The (103̄) surface of yttrium tantalum nitride (YTa₃N₆) (space group P2₁/m, #11) was studied in r2SCAN meta-GGA, where its ionization energy equals 5.27 eV. CsGaSe₂-mC64(001) was studied in r2SCAN+rVV10, where its ionization energy equals 4.76 eV. When C (diamond, Fd-3m) is measured, the ionisation energy is 6.02 eV (single crystal, photoelectric threshold, type IIb, photoemission). Within r2SCAN meta-GGA, C(311) (space group Fd3̄m, #227) is found to have an ionization energy of 6.20 eV. Within r2SCAN meta-GGA, the (120) surface of Zn5TeS4 (space group I-4) is found to have an ionization energy of 6.05 eV. As measured, SiC (cubic, F-43m) has an ionisation energy of 7 eV (photoemission threshold). 3C-SiC(110) was studied in r2SCAN meta-GGA, where its ionization energy equals 5.66 eV. Within r2SCAN meta-GGA, the (110) surface of strontium iridium thallium hydride (SrIrTlH₆) (space group F4̄3m, #216) is found to have an ionization energy of 4.32 eV. Within r2SCAN meta-GGA, the (100) surface of praseodymium aluminum oxide (PrAlO₃) (space group I4/mcm, #140) (remark: 4f levels left out) is found to have an ionization energy of 6.59 eV. Within r2SCAN+rVV10, Al1 As1 Be3 Te3(112̄0) (space group P3m1, #156) is found to have an ionization energy of 5.51 eV. Within r2SCAN meta-GGA, the (112) surface of Lu2MgPtO6 (space group P21/c) is found to have an ionization energy of 5.82 eV. Within r2SCAN meta-GGA, hexagonal antiperovskite Ba₃SbN(101̄0) is found to have an ionization energy of 3.19 eV. Within r2SCAN+rVV10, the (101) surface of yttrium copper sulfide (YCuS₂) (space group Pnma, #62) is found to have an ionization energy of 5.05 eV. Bi1 Ge1 O6 Ta1(0001) (space group P312, #149) was studied in r2SCAN meta-GGA, where its ionization energy equals 5.45 eV. gamma-Cu₂V₂O₇(11̄0) was studied in r2SCAN+U, where its ionization energy equals 7.69 eV. The (001) surface of ThOTe (space group P4/nmm) was studied in r2SCAN meta-GGA, where its ionization energy equals 5.84 eV. T-YTaO₄(001) (space group I4₁/a, #88) was studied in r2SCAN meta-GGA, where its ionization energy equals 7.55 eV. Within r2SCAN meta-GGA, the (201̄) surface of copper niobium oxide (CuNbO₃) (space group C2/m, #12) is found to have an ionization energy of 5.22 eV.